First-principles data

Compound  Case  Functional  Result
third intermediate in the aqueous cleavage of the B-N bond of B(OH)2-NHB(NH2)2 (a cluster model of boron nitride) by F⁻  3 further explicit waters, etchant at 1 mol/L, associative path; at this point: adduct  ωB97M-V/SMD//B3LYP-D4  Wiberg bond order between the central B and the leaving N 0.52; central B atomic charge (IAO) 0.89 e; q$_{IAO}$(leaving N) -0.73 e; WBI(B–F, new bond) 0.66
the second intermediate in the aqueous cleavage of the B-N bond of B(OH)2-NHBH2 (a cluster model of boron nitride) by acid hydrolysis with H3O⁺  3 further explicit waters, etchant at 1 mol/L, associative path; at this point: adduct  ωB97M-V/SMD//B3LYP-D4  Wiberg bond order between the central B and the leaving N 0.45; central B atomic charge (IAO) 0.93 e; q$_{IAO}$(leaving N) -0.76 e
the first transition state in the aqueous cleavage of the B-N bond of B(OH)2-NHBH2 (a cluster model of boron nitride) by H3PO4  3 further explicit waters, etchant at 1 mol/L, associative path; at this point: B-O forms  ωB97M-V/SMD//B3LYP-D4  Wiberg bond order between the central B and the leaving N 0.84; central B atomic charge (IAO) 0.87 e; q$_{IAO}$(leaving N) -0.80 e; Wiberg bond order (WBO) of the forming boron–oxygen bond 0.37
second intermediate in the aqueous cleavage of the B-N bond of B(OH)2-NHB(NH2)2 (a cluster model of boron nitride) by H3PO4  3 further explicit waters, etchant at 1 mol/L, associative path; at this point: adduct  ωB97M-V/SMD//B3LYP-D4  Wiberg bond order between the central B and the leaving N 0.58; central B atomic charge (IAO) 0.87 e; q$_{IAO}$(leaving N) -0.74 e
third transition state in the aqueous cleavage of the B-N bond of B(OH)2-NHB(NH2)2 (a cluster model of boron nitride) by H3PO4  3 further explicit waters, etchant at 1 mol/L, associative path; at this point: B-N breaks  ωB97M-V/SMD//B3LYP-D4  Wiberg bond order between the central B and the leaving N 0.30; central B atomic charge (IAO) 0.89 e; q$_{IAO}$(leaving N) -0.78 e
the first transition state in the aqueous cleavage of the B-N bond of B(OH)2-NHB(NH2)2 (a cluster model of boron nitride) by HF with H3O⁺  3 further explicit waters, etchant at 1 mol/L, its parts already together, associative path; at this point: B-F forms and H transfer  ωB97M-V/SMD//B3LYP-D4  Wiberg bond order between the central B and the leaving N 0.88; central B atomic charge (IAO) 0.88 e; q$_{IAO}$(leaving N) -0.84 e; Wiberg bond order (WBO) of the forming boron–fluorine bond 0.32